{"compound": "Fe4HfMnO8", "space_group": "F-43m", "method": "PW91", "remark": "not the ground state", "total magnetic moment per atom [μB/atom]": 1.55}
{"compound": "GaAlP2", "space_group": "P3m1, no. 156", "system": "(11-20) surface, 9.6 Å film", "method": "HSE06@PBE", "valence band maximum below the vacuum level [eV]": 6.08}
{"compound": "MgCd2SeTe2", "space_group": "P3m1, no. 156", "system": "(11-20) surface, 8.9 Å film", "method": "r²SCAN", "mean nearest-neighbour (NN) spacing [Å]": 2.674, "vertical distance between the film's topmost and bottommost nuclei [Å]": 7.540, "shortest nearest-neighbor distance [Å]": 2.523}
{"compound": "PbFCl-type bismuth oxybromide", "system": "neutral bromine vacancy (V_Br), 24-atom cell, from the pure elements", "method": "MACE-MPA-0 (machine-learned potential)", "remark": "doubtful: it includes the strain energy of another functional's geometry", "formation enthalpy [eV]": 2.09}